rocksalt CaS [Fm-3m] by Boltzmann equation in r2SCAN => Wigner coherence term as a fraction of the total lattice thermal conductivity at room temperature (r2SCAN, Boltzmann transport) 0.35 %, κ_ph anisotropy ratio (max/min, 300 K, r2SCAN-BTE) 1.00, minimum over directions of the lattice thermal conductivity κ_l at room temperature from r2SCAN Boltzmann transport 27.07 W/(m K), r2SCAN BTE mode-averaged phonon linewidth normalized by frequency at room temperature 0.64 %, orientation-averaged phonon thermal conductivity at room temperature from r²SCAN Boltzmann transport calculations 27.07 W/(m K), mean phonon thermal conductivity κ_ph at room temperature and 20 nm grain size calculated with the r2SCAN functional 8.9 W/(m K)
scheelite-type PrAsO4 by Boltzmann equation in r2SCAN => Wigner coherence term as a fraction of the total lattice thermal conductivity at room temperature (r2SCAN, Boltzmann transport) 2.84 %, κ_ph anisotropy ratio (max/min, 300 K, r2SCAN-BTE) 1.37, minimum over directions of the lattice thermal conductivity κ_l at room temperature from r2SCAN Boltzmann transport 6.63 W/(m K), r2SCAN BTE mode-averaged phonon linewidth normalized by frequency at room temperature 1.19 %, orientation-averaged phonon thermal conductivity at room temperature from r²SCAN Boltzmann transport calculations 8.28 W/(m K), mean phonon thermal conductivity κ_ph at room temperature and 20 nm grain size calculated with the r2SCAN functional 3.38 W/(m K)
BaSrY4O8 [Pmc21] by Boltzmann equation in r2SCAN => Wigner coherence term as a fraction of the total lattice thermal conductivity at room temperature (r2SCAN, Boltzmann transport) 11.99 %, κ_ph anisotropy ratio (max/min, 300 K, r2SCAN-BTE) 2.85, minimum over directions of the lattice thermal conductivity κ_l at room temperature from r2SCAN Boltzmann transport 2.28 W/(m K), r2SCAN BTE mode-averaged phonon linewidth normalized by frequency at room temperature 2.55 %, average κ_L (r2SCAN, 300 K) 3.81 W/(m K)
CaCN2 [R-3m] by Boltzmann equation in r2SCAN => Wigner coherence term as a fraction of the total lattice thermal conductivity at room temperature (r2SCAN, Boltzmann transport) 0.98 %, κ_ph anisotropy ratio (max/min, 300 K, r2SCAN-BTE) 1.03, minimum over directions of the lattice thermal conductivity κ_l at room temperature from r2SCAN Boltzmann transport 15.57 W/(m K), r2SCAN BTE mode-averaged phonon linewidth normalized by frequency at room temperature 1.21 %, orientation-averaged phonon thermal conductivity at room temperature from r²SCAN Boltzmann transport calculations 15.75 W/(m K), mean phonon thermal conductivity κ_ph at room temperature and 20 nm grain size calculated with the r2SCAN functional 7.08 W/(m K)
BiAlCdTe [R3m] by Boltzmann equation in r2SCAN => Wigner coherence term as a fraction of the total lattice thermal conductivity at room temperature (r2SCAN, Boltzmann transport) 1.00 %, κ_ph anisotropy ratio (max/min, 300 K, r2SCAN-BTE) 1.15, minimum over directions of the lattice thermal conductivity κ_l at room temperature from r2SCAN Boltzmann transport 6.15 W/(m K), r2SCAN BTE mode-averaged phonon linewidth normalized by frequency at room temperature 1.10 %, average κ_L (r2SCAN, 300 K) 6.8 W/(m K)
ScGa3N4 [Cm] by Boltzmann equation in r2SCAN => Wigner coherence term as a fraction of the total lattice thermal conductivity at room temperature (r2SCAN, Boltzmann transport) 0.00 %, κ_ph anisotropy ratio (max/min, 300 K, r2SCAN-BTE) 1.50, minimum over directions of the lattice thermal conductivity κ_l at room temperature from r2SCAN Boltzmann transport 54.31 W/(m K), r2SCAN BTE mode-averaged phonon linewidth normalized by frequency at room temperature 0.40 %, average κ_L (r2SCAN, 300 K) 65.8 W/(m K)
ordered Mg0.5Hg0.25Cd0.25Se [I-42m] by Boltzmann equation in r2SCAN => Wigner coherence term as a fraction of the total lattice thermal conductivity at room temperature (r2SCAN, Boltzmann transport) 4.44 %, κ_ph anisotropy ratio (max/min, 300 K, r2SCAN-BTE) 1.68, minimum over directions of the lattice thermal conductivity κ_l at room temperature from r2SCAN Boltzmann transport 1.50 W/(m K), r2SCAN BTE mode-averaged phonon linewidth normalized by frequency at room temperature 2.25 %, average κ_L (r2SCAN, 300 K) 2.19 W/(m K)
Ir2Ra3O9 [R-3c] by Boltzmann equation in r2SCAN => Wigner coherence term as a fraction of the total lattice thermal conductivity at room temperature (r2SCAN, Boltzmann transport) 10.03 %, r2SCAN BTE mode-averaged phonon linewidth normalized by frequency at room temperature 1.69 %
OsP4 [C222_1] by Boltzmann equation in r2SCAN => Wigner coherence term as a fraction of the total lattice thermal conductivity at room temperature (r2SCAN, Boltzmann transport) 0.28 %, κ_ph anisotropy ratio (max/min, 300 K, r2SCAN-BTE) 1.31, minimum over directions of the lattice thermal conductivity κ_l at room temperature from r2SCAN Boltzmann transport 23.27 W/(m K), r2SCAN BTE mode-averaged phonon linewidth normalized by frequency at room temperature 0.35 %, average κ_L (r2SCAN, 300 K) 26.5 W/(m K)
BiSb3Te6 [R3m] by Boltzmann equation in r2SCAN+rVV10 (remark: relaxed again to a volume 8% larger than its try's) => Wigner coherence term as a fraction of the total lattice thermal conductivity at room temperature (r2SCAN, Boltzmann transport) 15.48 %, mean phonon Γ/ω (r2SCAN+vdW, 300 K) 3.3 %, orientation-averaged phonon thermal conductivity at room temperature from r²SCAN Boltzmann transport calculations 1.25 W/(m K) [experiment: Bi0.5Sb1.5Te3 (alloy, R-3m): thermal conductivity = 0.9 W/(m K) (298 K, lattice part, p-type, excess Te)]
AgCuHgGeTe4 [I-4] by Boltzmann equation in r2SCAN => Wigner coherence term as a fraction of the total lattice thermal conductivity at room temperature (r2SCAN, Boltzmann transport) 5.00 %, average frequency-normalised phonon broadening at room temperature at the r2SCAN level 4.2 %
ordered ZnSe0.8S0.2 [R3m] by Boltzmann equation in r2SCAN => Wigner coherence term as a fraction of the total lattice thermal conductivity at room temperature (r2SCAN, Boltzmann transport) 1.21 %, κ_ph anisotropy ratio (max/min, 300 K, r2SCAN-BTE) 1.17, minimum over directions of the lattice thermal conductivity κ_l at room temperature from r2SCAN Boltzmann transport 13.28 W/(m K), r2SCAN BTE mode-averaged phonon linewidth normalized by frequency at room temperature 1.31 %, orientation-averaged phonon thermal conductivity at room temperature from r²SCAN Boltzmann transport calculations 14.81 W/(m K)
InCdSbSe [R3m] by Boltzmann equation in r2SCAN+rVV10 => Wigner coherence term as a fraction of the total lattice thermal conductivity at room temperature (r2SCAN, Boltzmann transport) 1.27 %, κ_ph anisotropy ratio (max/min, 300 K, r2SCAN-BTE) 1.06, minimum over directions of the lattice thermal conductivity κ_l at room temperature from r2SCAN Boltzmann transport 5.64 W/(m K), r2SCAN BTE mode-averaged phonon linewidth normalized by frequency at room temperature 2.30 %, orientation-averaged phonon thermal conductivity at room temperature from r²SCAN Boltzmann transport calculations 5.85 W/(m K)
B3 MgS by Boltzmann equation in r2SCAN+rVV10 => Wigner coherence term as a fraction of the total lattice thermal conductivity at room temperature (r2SCAN, Boltzmann transport) 0.47 %, κ_ph anisotropy ratio (max/min, 300 K, r2SCAN-BTE) 1.00, minimum over directions of the lattice thermal conductivity κ_l at room temperature from r2SCAN Boltzmann transport 41.91 W/(m K), r2SCAN BTE mode-averaged phonon linewidth normalized by frequency at room temperature 0.66 %, r²SCAN+rVV10 κ_l,avg at room temperature 41.9 W/(m K)
AlY3O6 [Cmc2_1] by Boltzmann equation in r2SCAN => Wigner coherence term as a fraction of the total lattice thermal conductivity at room temperature (r2SCAN, Boltzmann transport) 8.43 %, minimum over directions of the lattice thermal conductivity κ_l at room temperature from r2SCAN Boltzmann transport 4.03 W/(m K), r2SCAN BTE mode-averaged phonon linewidth normalized by frequency at room temperature 1.81 %, average κ_L (r2SCAN, 300 K) 5.32 W/(m K)
Hf7Ba2O16 [R-3] by Boltzmann equation in r2SCAN => Wigner coherence term as a fraction of the total lattice thermal conductivity at room temperature (r2SCAN, Boltzmann transport) 13.99 %, κ_ph anisotropy ratio (max/min, 300 K, r2SCAN-BTE) 1.56, κ_lat along the lowest-conductivity axis (T = 300 K, r²SCAN) 3.93 W/(m K), r2SCAN BTE mode-averaged phonon linewidth normalized by frequency at room temperature 2.67 %, orientation-averaged phonon thermal conductivity at room temperature from r²SCAN Boltzmann transport calculations 4.67 W/(m K)
ordered Mg0.25Hg0.25Zn0.5Te [I-42m] by Boltzmann equation in r2SCAN+rVV10 => Wigner coherence term as a fraction of the total lattice thermal conductivity at room temperature (r2SCAN, Boltzmann transport) 3.57 %, κ_ph anisotropy ratio (max/min, 300 K, r2SCAN-BTE) 1.30, minimum over directions of the lattice thermal conductivity κ_l at room temperature from r2SCAN Boltzmann transport 1.83 W/(m K), r2SCAN BTE mode-averaged phonon linewidth normalized by frequency at room temperature 1.95 %, r²SCAN+rVV10 κ_l,avg at room temperature 2.2 W/(m K)
double perovskite TaInSr2O6 by Boltzmann equation in r2SCAN => Wigner coherence term as a fraction of the total lattice thermal conductivity at room temperature (r2SCAN, Boltzmann transport) 12.63 %, κ_ph anisotropy ratio (max/min, 300 K, r2SCAN-BTE) 1.06, minimum over directions of the lattice thermal conductivity κ_l at room temperature from r2SCAN Boltzmann transport 3.96 W/(m K), average frequency-normalised phonon broadening at room temperature at the r2SCAN level 2.8 %, average κ_L (r2SCAN, 300 K) 4.07 W/(m K)
BeSiBiP [Cc] by Boltzmann equation in r2SCAN => Wigner coherence term as a fraction of the total lattice thermal conductivity at room temperature (r2SCAN, Boltzmann transport) 0.08 %, κ_ph anisotropy ratio (max/min, 300 K, r2SCAN-BTE) 1.07, minimum over directions of the lattice thermal conductivity κ_l at room temperature from r2SCAN Boltzmann transport 33.00 W/(m K), r2SCAN BTE mode-averaged phonon linewidth normalized by frequency at room temperature 0.41 %, orientation-averaged phonon thermal conductivity at room temperature from r²SCAN Boltzmann transport calculations 33.83 W/(m K), mean phonon thermal conductivity κ_ph at room temperature and 20 nm grain size calculated with the r2SCAN functional 2.87 W/(m K)
Cu2GaAlS4 [I-4] by Boltzmann equation in r2SCAN => Wigner coherence term as a fraction of the total lattice thermal conductivity at room temperature (r2SCAN, Boltzmann transport) 1.43 %, κ_ph anisotropy ratio (max/min, 300 K, r2SCAN-BTE) 1.05, minimum over directions of the lattice thermal conductivity κ_l at room temperature from r2SCAN Boltzmann transport 7.88 W/(m K), average frequency-normalised phonon broadening at room temperature at the r2SCAN level 2.6 %, average κ_L (r2SCAN, 300 K) 8.17 W/(m K)
SrGaBO3F2 [P-62c] by Boltzmann equation in r2SCAN => Wigner coherence term as a fraction of the total lattice thermal conductivity at room temperature (r2SCAN, Boltzmann transport) 29.29 %, κ_ph anisotropy ratio (max/min, 300 K, r2SCAN-BTE) 1.54, minimum over directions of the lattice thermal conductivity κ_l at room temperature from r2SCAN Boltzmann transport 1.06 W/(m K), r2SCAN BTE mode-averaged phonon linewidth normalized by frequency at room temperature 6.39 %, average κ_L (r2SCAN, 300 K) 1.25 W/(m K)
antifluorite Mg2Ge [Fm-3m] by Boltzmann equation in r2SCAN => Wigner coherence term as a fraction of the total lattice thermal conductivity at room temperature (r2SCAN, Boltzmann transport) 2.10 %, κ_ph anisotropy ratio (max/min, 300 K, r2SCAN-BTE) 1.00, minimum over directions of the lattice thermal conductivity κ_l at room temperature from r2SCAN Boltzmann transport 10.12 W/(m K), r2SCAN BTE mode-averaged phonon linewidth normalized by frequency at room temperature 1.14 %, average κ_L (r2SCAN, 300 K) 10.12 W/(m K) [experiment: thermal conductivity = 0.1 W/(cm K), or 10 W/(m K) (298 K, modulated Angström method)]
SnHgTl2Te4 [I-42m] by Boltzmann equation in r2SCAN+rVV10 => Wigner coherence term as a fraction of the total lattice thermal conductivity at room temperature (r2SCAN, Boltzmann transport) 22.32 %, κ_ph anisotropy ratio (max/min, 300 K, r2SCAN-BTE) 1.83, minimum over directions of the lattice thermal conductivity κ_l at room temperature from r2SCAN Boltzmann transport 0.24 W/(m K), r2SCAN BTE mode-averaged phonon linewidth normalized by frequency at room temperature 7.91 %, orientation-averaged phonon thermal conductivity at room temperature from r²SCAN Boltzmann transport calculations 0.30 W/(m K)
ordered CdSnAs0.5P1.5 [C2] by Boltzmann equation in r2SCAN+rVV10 => Wigner coherence term as a fraction of the total lattice thermal conductivity at room temperature (r2SCAN, Boltzmann transport) 0.44 %, κ_ph anisotropy ratio (max/min, 300 K, r2SCAN-BTE) 1.15, minimum over directions of the lattice thermal conductivity κ_l at room temperature from r2SCAN Boltzmann transport 11.12 W/(m K), r2SCAN BTE mode-averaged phonon linewidth normalized by frequency at room temperature 0.87 %, orientation-averaged phonon thermal conductivity at room temperature from r²SCAN Boltzmann transport calculations 12.02 W/(m K)
Ge3AsP2 [C2/m] by Boltzmann equation in r2SCAN+D4 => Wigner coherence term as a fraction of the total lattice thermal conductivity at room temperature (r2SCAN, Boltzmann transport) 0.27 %, orientation-averaged phonon thermal conductivity at room temperature from r²SCAN Boltzmann transport calculations 20.50 W/(m K), mean phonon Γ/ω (r2SCAN+vdW, 300 K) 0.3 %, minimum over directions of the lattice thermal conductivity κ_l at room temperature from r2SCAN Boltzmann transport 2.14 W/(m K), ratio of the largest to the smallest principal lattice thermal conductivity at room temperature in r2SCAN with van der Waals interactions 19.1
InMgCuTe3 [Cm] by Boltzmann equation in r2SCAN => Wigner coherence term as a fraction of the total lattice thermal conductivity at room temperature (r2SCAN, Boltzmann transport) 0.66 %, κ_ph anisotropy ratio (max/min, 300 K, r2SCAN-BTE) 1.38, minimum over directions of the lattice thermal conductivity κ_l at room temperature from r2SCAN Boltzmann transport 5.34 W/(m K), average frequency-normalised phonon broadening at room temperature at the r2SCAN level 1.5 %, orientation-averaged phonon thermal conductivity at room temperature from r²SCAN Boltzmann transport calculations 6.17 W/(m K)
Al2BaSb2O7 [R32] by Boltzmann equation in r2SCAN => Wigner coherence term as a fraction of the total lattice thermal conductivity at room temperature (r2SCAN, Boltzmann transport) 6.20 %, κ_ph anisotropy ratio (max/min, 300 K, r2SCAN-BTE) 1.52, minimum over directions of the lattice thermal conductivity κ_l at room temperature from r2SCAN Boltzmann transport 2.09 W/(m K), average frequency-normalised phonon broadening at room temperature at the r2SCAN level 2.1 %, orientation-averaged phonon thermal conductivity at room temperature from r²SCAN Boltzmann transport calculations 2.82 W/(m K)
TiGeO4 [Cmmm] by Boltzmann equation in r2SCAN => Wigner coherence term as a fraction of the total lattice thermal conductivity at room temperature (r2SCAN, Boltzmann transport) 2.56 %, κ_ph anisotropy ratio (max/min, 300 K, r2SCAN-BTE) 2.18, minimum over directions of the lattice thermal conductivity κ_l at room temperature from r2SCAN Boltzmann transport 12.69 W/(m K), r2SCAN BTE mode-averaged phonon linewidth normalized by frequency at room temperature 2.34 %, orientation-averaged phonon thermal conductivity at room temperature from r²SCAN Boltzmann transport calculations 18.85 W/(m K), mean phonon thermal conductivity κ_ph at room temperature and 20 nm grain size calculated with the r2SCAN functional 8.57 W/(m K)
GaIn2BiS6 [P2_1/m] by Boltzmann equation in r2SCAN+rVV10 => Wigner coherence term as a fraction of the total lattice thermal conductivity at room temperature (r2SCAN, Boltzmann transport) 9.47 %, κ_ph anisotropy ratio (max/min, 300 K, r2SCAN-BTE) 2.73, minimum over directions of the lattice thermal conductivity κ_l at room temperature from r2SCAN Boltzmann transport 1.31 W/(m K), r2SCAN BTE mode-averaged phonon linewidth normalized by frequency at room temperature 2.56 %, orientation-averaged phonon thermal conductivity at room temperature from r²SCAN Boltzmann transport calculations 2.11 W/(m K)
SnCa2O4 [Pbam] by Boltzmann equation in r2SCAN => Wigner coherence term as a fraction of the total lattice thermal conductivity at room temperature (r2SCAN, Boltzmann transport) 3.08 %, κ_ph anisotropy ratio (max/min, 300 K, r2SCAN-BTE) 1.94, minimum over directions of the lattice thermal conductivity κ_l at room temperature from r2SCAN Boltzmann transport 8.71 W/(m K), r2SCAN BTE mode-averaged phonon linewidth normalized by frequency at room temperature 1.42 %, average κ_L (r2SCAN, 300 K) 11.48 W/(m K)
BaSe2S [P-421m] by Boltzmann equation in r2SCAN => Wigner coherence term as a fraction of the total lattice thermal conductivity at room temperature (r2SCAN, Boltzmann transport) 9.49 %, κ_ph anisotropy ratio (max/min, 300 K, r2SCAN-BTE) 1.14, minimum over directions of the lattice thermal conductivity κ_l at room temperature from r2SCAN Boltzmann transport 0.98 W/(m K), r2SCAN BTE mode-averaged phonon linewidth normalized by frequency at room temperature 3.62 %, orientation-averaged phonon thermal conductivity at room temperature from r²SCAN Boltzmann transport calculations 1.08 W/(m K)
SnCdLi2S4 [I-42m] by Boltzmann equation in r2SCAN+rVV10 => Wigner coherence term as a fraction of the total lattice thermal conductivity at room temperature (r2SCAN, Boltzmann transport) 1.00 %, κ_ph anisotropy ratio (max/min, 300 K, r2SCAN-BTE) 1.92, minimum over directions of the lattice thermal conductivity κ_l at room temperature from r2SCAN Boltzmann transport 4.54 W/(m K), mean phonon Γ/ω (r2SCAN+vdW, 300 K) 1.2 %, orientation-averaged phonon thermal conductivity at room temperature from r²SCAN Boltzmann transport calculations 7.33 W/(m K)